{"compound": "initially clean Ta(110) after adsorption of 3.3 Cl atoms per nm²", "system": "0.92 nm² cell", "method": "r2SCAN+rVV10", "remark": "from a provisional projection", "average Cl–Ta ICOHP of added Cl bonded to 3 Ta [eV]": -2.39, "mean BO(Cl–Ta) by ICOBI, added Cl bonded to 3 Ta": 0.32}